Crystal	Case	Theory	Remark	Smallest bonded Si–Ni distance [angstrom]	Maximum Si–Ni bond length [angstrom]	d_Si-Si [angstrom]	Substrate–adsorbate bond distance d(Si–F) [angstrom]
clean NiSi(010) (Pnma setting, b the shortest axis)	surface Si atom (bonded to 4 Ni and Si, and to F of the adsorbate; 0.1 Å above the adsorbate-free surface's top heavy atom; one of 2 alike) beside reacted octafluorocyclobutane (split into C4F6 (with no bond to the surface) and 2 × F (on Si)), coverage 0.89 per nm²	r2SCAN+rVV10	the thin slab distorts; the surface is metastable, as it has a lower form; other products may be lower	2.26	2.44	2.48	1.61